Simulation summary

bixbyite In2O3, Ag_In, charge +1, spin 1/2, on the In site with 6 O at a mean 2.18 Å, about Ci symmetry, nucleus: In with 6 O at 2.13 to 2.22 Å, 3.87 Å from the atom with the most spin, mean of 2 alike; PBEsol on HSE06 geometries (remark: the isotropic part lacks core polarization); A_iso(¹¹⁵In) -30.9 MHz; axial component of the ¹¹⁵In hyperfine tensor, (A∥ − a_iso)/2 2.67 MHz